Simulation summary

- monoclinic Cs5 I4 N2 [P2/m]: r2SCAN+rVV10 field gradient Vzz (N) 9.57 ×10²¹ V/m², field gradient's asymmetry (N) 0.12, quadrupole coupling size (N) 4.73 MHz, highest NQR line (N) 3.69 MHz